First-principles data

| crystal | case | theory | remark | result |
|---|---|---|---|---|
| CH₃CH(O)CHN(CH₂)CH₂(ads) → CH₃CHCHN(CH₂)CH₂(ads) + O(ads) on Si-terminated NiSi₂(111) | - | harmonic transition-state theory on RPBE//rev-vdW-DF2 | - | log10 of the forward rate constant in s⁻¹ at 200 °C 1.3; log10 of the forward rate constant in s⁻¹ at 300 °C 3.5; log10 of the forward rate constant in s⁻¹ at 400 °C 5.0 |
| monoclinic HfO₂(010) sandwiched between Mo(110) electrodes with 5.6 additional O atoms/nm² | O atom (bonded to 4 Hf at 2.12 to 2.40 Å; 2.2 Å from the defect's centre; 4.0 Å into the monoclinic HfO2(010) from the electrode's outer plane) at an O vacancy (1.9 Å into the monoclinic HfO2(010) from the electrode's outer plane) in a stack | r2SCAN meta-GGA | one small model of the interface | ground-state Bader charge of O -1.41 e; electron gain Δn at the core-hole site (bands within ~1 eV of EF) 0.00 |
| one Bi atom on free-standing monolayer h-BN with a single B vacancy | - | RPBE on r2SCAN+rVV10 geometries | not checked against measurements; the saddle is unconfirmed; assumes that the spin changes freely | permeation barrier across the sheet, referenced to the landing site 6.50 eV |
| gas-phase reaction Hf(MeCp)2(CH3)2 + cyclo[CH2SiH2CH2SiH2] → Hf(CH2SiH2CH2SiH2CH3)(MeCp)2(CH3) | second reactant: a molecular model of a carbosilane ring of two Si; surface modeled: a low-k organosilicate | ωB97M-V//ωB97X-D3(BJ) | not checked against measurements | H(products) − H(reactants) at 298 K -109.7 kJ mol⁻¹; molar Gibbs energy change on reaction at 100 °C and a pressure of 1 bar -44.4 kJ mol⁻¹; molar Gibbs energy change on reaction at 200 °C and a pressure of 1 bar -25.4 kJ mol⁻¹; molar Gibbs energy change on reaction at 300 °C and a pressure of 1 bar -6.4 kJ mol⁻¹; molar Gibbs energy change on reaction at 400 °C and a pressure of 1 bar 12.7 kJ mol⁻¹ |
| aqueous-phase scission of the gallium–oxygen bond in GaF₂(H₂O)-OGa(OH)₂(H₂O) (a molecular model for Ga₂O₃) by the F⁻ ion | with 3 extra explicit water molecules and 1 M etchant, route where the new group first attaches to the metal | LC-ωPBE-D3(BJ)/SMD//B3LYP-D4 | this method missed its lab check; the metal has fewer neighbors than in many solids, so may react far more easily than its film; the metal may hold too few waters; ωB97M-V's barriers on metals are below measured ones; forms with a further bridge, which can be much lower, were left out | Gibbs energy of activation at 25 °C taken as the largest increase from the reactants or any preceding minimum 28.8 kJ mol⁻¹; log10(k_Eyring/s⁻¹) per bond at 25 °C with 1 mol/L etchant 7.8 |
| one Ru atom adsorbed on 2% biaxially tensile-strained free-standing pristine monolayer 1H-WSe₂ | - | rev-vdW-DF2 on r2SCAN+rVV10 geometries | the same calculation in r2SCAN+rVV10 missed its lab check | E_ads at the most favorable site, referenced to the isolated atom, positive for binding 3.03 eV; ΔETS for atom permeation, referenced to the gas-phase atom -2.10 eV |
| tin atom replacing gallium in a free-standing GaTe monolayer | - | dielectric-dependent range-separated hybrid r2SCAN | - | favoured charge state q for EF in the middle of the gap 1 e; maximum stable charge state 1 e; lower end of the range of stable charges -1 e |
| freestanding (111)-oriented ZrO₂ thin film 2 cation layers thick, cut from the ferroelectric orthorhombic Pca2_1 phase | polar c axis, F⁻ adsorption on the positive face and F-for-O substitution on the negative face, 1 of each per 46 Å² surface cell | one-shot HSE06 on r2SCAN+rVV10 orbitals and geometries | not checked against measurements | surface formation energy (mean of both faces, relative to the crystal and free HF and H2O at 0 K) 0.69 J/m^2; excess energy over the bulk monoclinic (P21/c) polymorph and free HF and H₂O molecules at 0 K 556.1 meV per cation; energy of the parent bulk crystal relative to the bulk monoclinic (P21/c) phase 62.4 meV per cation; ΔE_rxn per surface charge pair for bare slab + HF → modified slab + H₂O -2.515 eV; ionization potential change ΔI compared with the bare slab (bulk valence band top to vacuum level, both faces averaged) 0.24 eV |